r²SCAN+rVV10 gives KCd4SbP2 in R-3m an electron effective mass m* of 0.11 m₀.